First-principles data

Formula, System, Theory, Remark, Result
"a-Ti–Hf–O (21.7 at.% Ti, 11.7 at.% Hf and 66.7 at.% O)", -, r²SCAN+rVV10, a learned potential made the glass, isochoric specific heat capacity from harmonic phonons at 100 K 0.164 J g⁻¹ K⁻¹; isochoric specific heat capacity from harmonic phonons at 150 K 0.260 J g⁻¹ K⁻¹; isochoric specific heat capacity from harmonic phonons at 200 K 0.337 J g⁻¹ K⁻¹; isochoric specific heat capacity from harmonic phonons at 250 K 0.395 J g⁻¹ K⁻¹; isochoric specific heat capacity from harmonic phonons at room temperature 0.438 J g⁻¹ K⁻¹; isochoric specific heat capacity from harmonic phonons at 400 K 0.493 J g⁻¹ K⁻¹
a-Si₄N₂O₅, "N-on-O antisite, mean over sites, Fermi level at the valence band's top, against N2 molecules and O2 molecules", r²SCAN, the same calculation in HSE06 failed its lab check in oxides; a learned potential made the glass, E_form for charge state +1 5.36 eV; E_form for charge state 0 5.20 eV; E_form for charge state -1 6.48 eV